According to DD-RSH-CAM, Si at an interstitial site in monoclinic As2Te3 (remark: a lower state may be missing; the guest may have taken a host atom's site; spin-orbit coupling matters here, and is left out; this method missed its lab check) has a (2+/0) thermodynamic transition level above the valence band edge of 0.48 eV and a (2+/0) thermodynamic transition level below the conduction band edge of 0.12 eV.

At the HSE06 level, the C–N complex (C_Si–N_C) in 4H-SiC (P6_3mc) (lowest-energy configuration for each charge state) (remark: not checked against measurements) shows a (0/-) thermodynamic transition level above the valence band edge of 2.80 eV, a d(ET − EV)/dp, 0/-1 level of 3 meV/GPa and a d[EC − ε(0/-1)]/dP of 0 meV/GPa.

At the DD-RSH-CAM level, a Pt-for-Zn substitution in ordered ZnSe0.25S0.75 (P-43m) (chemically ordered alloy) (remark: spin-orbit coupling matters here, and is left out; less sure for a partly filled d or f shell) shows a (+/0) thermodynamic transition level above the valence band edge of 0.98 eV, a (+/0) thermodynamic transition level below the conduction band edge of 2.73 eV, a (0/-) thermodynamic transition level above the valence band edge of 2.16 eV, a (0/-) thermodynamic transition level below the conduction band edge of 1.55 eV, a (-/2-) thermodynamic transition level above the valence band edge of 3.24 eV and a (-/2-) thermodynamic transition level below the conduction band edge of 0.47 eV.

According to HSE06, a Mg-for-Al substitution in ordered In0.25Al0.75As (P-43m) (chemically ordered alloy) (remark: may be too deep; not checked against measurements) has a (0/-) thermodynamic transition level above the valence band edge of 0.23 eV and a (0/-) thermodynamic transition level below the conduction band edge of 1.92 eV.

According to HSE06, Y on a lattice site in cubic diamond (C) (μ_tot(q = +1) = 0 μB, μ_tot(q = 0) = 1 μB) (remark: the spin is unsure; may be a broken-symmetry spin state) has a (+/0) thermodynamic transition level above the valence band edge of 1.17 eV and a (+/0) thermodynamic transition level below the conduction band edge of 4.13 eV.

At the HISS level, a Co-for-Ti substitution in antiferrodistortive SrTiO3 (μ_tot(q = +1) = 2 μB, μ_tot(q = 0) = 1 μB) (remark: the same atoms are lower as another defect; the spin is unsure; depends on the cell's size; the host itself traps this carrier about as well; may include a distortion of the host itself; this method missed its lab check) shows a (+/0) thermodynamic transition level above the valence band edge of 0.46 eV and a (+/0) thermodynamic transition level below the conduction band edge of 3.60 eV.

At the r2SCAN level, Ag on Ga's site in zinc-blende GaP (F-43m) (net spin 1 μB at charge -1 and 0 μB at charge -2) (remark: this method missed its lab check) shows a (-/2-) thermodynamic transition level above the valence band edge of 0.69 eV and a (-/2-) thermodynamic transition level below the conduction band edge of 1.16 eV.

According to r2SCAN, an As-for-Se substitution in zinc-blende ZnSe (F-43m) (lowest-energy configuration for each charge state) (remark: the spin is unsure; one charge would lose its carrier to a band; not checked against measurements) has a (+/0) thermodynamic transition level above the valence band edge of -0.35 eV, a d(ET − EV)/dp, +1/0 level of -110 meV/GPa and a d[EC − ε(+1/0)]/dP of 176 meV/GPa.

At the DD-RSH-CAM level, a Re-for-Zn substitution in ordered Mg0.25Zn0.75Se (P-43m) (chemically ordered alloy) (remark: spin-orbit coupling matters here, and is left out; less sure for a partly filled d or f shell; a charge may not be stable) shows a (3+/2+) thermodynamic transition level above the valence band edge of 0.29 eV and a (3+/2+) thermodynamic transition level below the conduction band edge of 3.08 eV.

At the HSE06 level, a Pd-for-Al substitution in ordered In0.25Al0.75P (P-43m) (chemically ordered alloy) (remark: less sure for a partly filled d or f shell; the host's gap may be too narrow) shows a (+/0) thermodynamic transition level above the valence band edge of 0.53 eV, a (+/0) thermodynamic transition level below the conduction band edge of 1.88 eV, a (0/-) thermodynamic transition level above the valence band edge of 1.03 eV, a (0/-) thermodynamic transition level below the conduction band edge of 1.37 eV, a (-/2-) thermodynamic transition level above the valence band edge of 1.83 eV and a (-/2-) thermodynamic transition level below the conduction band edge of 0.57 eV.

At the r²SCAN with HSE06 band edges + a polaron self-interaction correction level, La on Zr's site in HfZrO4 (Cmmm) (remark: less sure for a partly filled d or f shell; the carriers may be the host's own; a charge may not be stable; the host's gap may be too narrow; this method missed its lab check) shows a (+/0) thermodynamic transition level above the valence band edge of 0.49 eV and a (+/0) thermodynamic transition level below the conduction band edge of 4.81 eV.

At the HSE06 level, C on Si's site in beta-Si3N4 (P63/m) (remark: the host's gap may be too narrow) shows a (+/0) thermodynamic transition level above the valence band edge of 0.44 eV, a (+/0) thermodynamic transition level below the conduction band edge of 5.33 eV, a (0/2-) thermodynamic transition level above the valence band edge of 4.25 eV and a (0/2-) thermodynamic transition level below the conduction band edge of 1.51 eV.

At the HISS level, F on N's site next to Sc on Ga's site in wurtzite GaN (P63mc) (net spin 1 μB at charge +1 and 0 μB at charge 0) (remark: one charge is never the lowest (negative U); it has rearranged away from the named sites; this method missed its lab check) shows a (+/0) thermodynamic transition level above the valence band edge of 2.92 eV and a (+/0) thermodynamic transition level below the conduction band edge of 1.13 eV.

According to DD-RSH-CAM, Mo at an interstitial site in BiSbTe3 (P2/m) (chemically ordered alloy) (remark: an unsure finite-size correction; a lower state may be missing; spin-orbit coupling matters here, and is left out; less sure for a partly filled d or f shell; this method missed its lab check) has a (3+/2+) thermodynamic transition level above the valence band edge of 0.43 eV and a (3+/2+) thermodynamic transition level below the conduction band edge of 0.04 eV.

According to DD-RSH-CAM, a S-for-O substitution in corundum-type Ga2O3 (remark: the host's gap may be too wide) has a (4+/0) thermodynamic transition level above the valence band edge of 2.87 eV and a (4+/0) thermodynamic transition level below the conduction band edge of 3.02 eV.

At the r2SCAN level, Li on Al's site in alpha-Al2O3 (R-3c) (net spin 1 μB at charge -1 and 0 μB at charge -2) (remark: less sure for a partly filled level; this method missed its lab check) shows a (-/2-) thermodynamic transition level above the valence band edge of 0.85 eV and a (-/2-) thermodynamic transition level below the conduction band edge of 6.30 eV.